Computed values

formula & symmetry & method & result \\
\hline
KNa2BN2 & I4/mmm & HSE06 & calculated bandgap energy 3.1 eV \\
LaHCl & R-3m & r²SCAN+rVV10 & net magnetic moment μ 0.0 μ_B/atom \\
Ti2BS & P63/mmc & r²SCAN & calculated density 4.33 g/cm³; cohesion energy 5.85 eV atom⁻¹; electronic DOS g(E_F) 0.526 per eV per atom \\
PdPbSb & F-43m & r²SCAN with spin-orbit coupling & average spin splitting at the Fermi level (r2SCAN) 41 meV \\
LiGdIrH6 & F-43m & r²SCAN & calculated density 7.08 g/cm³; E_compound − E_competing phases 29 meV per atom; cohesion energy 3.52 eV atom⁻¹; electronic DOS g(E_F) 0.20 per eV per atom \\
PtLi2H6 & Fm-3m & G₀W₀@r²SCAN (with r²SCAN's spin-orbit coupling added) & calculated direct QP gap (G₀W₀+SOC) 6.44 eV; calculated offset of the smallest direct gap above the band gap in G0W0 with SOC 1.53 eV \\
CrTh2TiN6 & R3 & r²SCAN & net magnetic moment μ 0.0 μ_B/atom \\
tetragonal LiYO2 & I41/amd & r²SCAN & net magnetic moment μ 0.0 μ_B/atom \\
GaNbZrC & P-6m2 & r²SCAN & calculated density 7.09 g/cm³; E_compound − E_competing phases 33 meV per atom; cohesion energy 6.36 eV atom⁻¹; electronic DOS g(E_F) 0.33 per eV per atom \\
AuNaS2 & C2/m & r²SCAN+rVV10 & lowest zone-center optical phonon frequency 109 cm⁻¹; max. Gamma-point phonon frequency (incl. LO/TO splitting) 363 cm⁻¹ \\
Pt3B2 & R-3c & PBE & net magnetic moment μ 0.0 μ_B/atom \\
RbNaF2 & P4/nmm & r²SCAN+rVV10 & calculated bandgap energy 6.5 eV \\
KC2N2 & Immm & a learned potential, which relaxed it where DFT didn't & volume of the structure optimised with an ML potential alone 14.11 A^3/atom; MLFF formation energy at the MLFF-optimized geometry -0.182 eV atom⁻¹; ML-predicted energy above hull at the ML-relaxed geometry 87 meV per atom \\
LiV2Os & Fm-3m & r²SCAN & calculated density 9.16 g/cm³; cohesion energy 4.78 eV atom⁻¹; electronic DOS g(E_F) 0.722 per eV per atom \\
Sn2ClF3 & P213 & r²SCAN, static, by perturbation theory & static Kurtz–Perry effective NLO coefficient d_KP 1.72 pm/V; max. static d_eff (all polarizations parallel) 2.36 pm/V \\
Nb3Hf2 & R-3m & PBE & formation energy per atom 0.1 eV atom⁻¹ \\